crystal  space group  theory  volume per atom [Å³/atom]
In2AlSb3  I4/mmm  r2SCAN-L  26.8